First-principles data

According to DFT-r2SCAN, Ba3O6Se (R-3, no. 148) has a depth of the electron polaron state below the conduction band minimum of 2.24 eV and a self-trapping energy E_ST for electrons of 0.84 eV.

At the DFT-r2SCAN level, BaPtZn (Pnma) shows a density ρ of 8.63 g cm⁻³, an E_hull (compound itself excluded from the hull) of 51 meV/atom, a cohesive energy E_c of 3.75 eV per atom and a DOS(E_F) of 0.32 per eV per atom.

At the DFT-PBEsol level, rhombohedral Ir3Te8 (remark: with most of the surface rearranged) shows a ⟨γ⟩_Wulff of 0.674 J/m^2, a surface area fraction of the dominant form on the equilibrium crystal shape of 53 %, a Wulff shape flatness of 1, an elongation ratio of the Wulff shape of 1.33, a Wadell sphericity of the Wulff polyhedron of 0.93 and a formation energy at a particle size of 5 nm of -0.135 eV per atom.

According to r²SCAN+rVV10, BGd (Cmcm, no. 63) has a magnetic moment of 0.00 Bohr magnetons per atom.

At the DFT-r2SCAN level, BCu3O5 (P2_1/c, no. 14) shows a bulk modulus of 68 GPa.

According to r²SCAN+rVV10, Ag3P2Tl3 (R-3m, no. 166) (remark: with most of the surface rearranged) has an elongation ratio of the Wulff shape of 1, a Wulff shape flatness of 1.43, a surface area fraction of the dominant form on the equilibrium crystal shape of 41 %, a ⟨γ⟩_Wulff of 0.53 J/m^2, a formation energy at a particle size of 5 nm of 0.187 eV per atom and a Wadell sphericity of the Wulff polyhedron of 0.92.

At the r²SCAN+U level, a neutral vacancy on the O sublattice in As6Ni17O32 (P2/m, no. 10) shows a vacancy-induced change in total magnetic moment of 0.00 μ_B.

According to r²SCAN+rVV10, high-temperature Ge3Ru2 has a density ρ of 9.22 g cm⁻³, an E_hull (compound itself excluded from the hull) of 7 meV/atom and a cohesive energy E_c of 5.45 eV per atom. In experiments on Ge3Ru2 (orthorhombic, Pbcn), the density is 9.23 g/cm³.

At the RPBE level, a (100) slab of Nb4O5 (Cmmm, no. 65) (slab: large) shows a RPBE E_ad(CO) of -1.89 eV.

According to B3LYP, Ba7MnO32W8 (P1, no. 1) has a ΔE_f of -2.82 eV per atom.

According to r²SCAN+rVV10, Mg3N4W (Pmn2_1, no. 31) has a volume of 12.8 Å^3/atom.

At the DFT-r2SCAN level, AgInSeTe (I2_12_12_1, no. 24) shows a computed electronic band gap of 0.46 eV.